Compound; Case; Functional; Remark; Result
reaction Ta((CH3)3CN)(HN(CH3)2)(NH)* → Ta((CH3)3CN)(NH)* + HN(CH3)2* on N-terminated ε-TaN(10-11); -; r²SCAN+rVV10//rev-vdW-DF2; "the same calculation in rev-vdW-DF2 missed its lab check; the saddle is mainly another motion than the bond's breaking"; Ea from the adsorbed reactant 1.51 eV
gallium nitride; Mo_i, charge +3, spin 3/2, about Cs symmetry, nucleus: Ga with 4 N at 1.81 to 2.07 Å and 1 Mo at 2.44 Å, 2.44 Å from the atom with the most spin, mean of 2 alike; r²SCAN on HSE06 geometries; -; "⁶⁹Ga nuclear quadrupole coupling eQV_zz/h -63.8 MHz; N↑ − N↓ in the atom's Voronoi cell 0.028 electrons"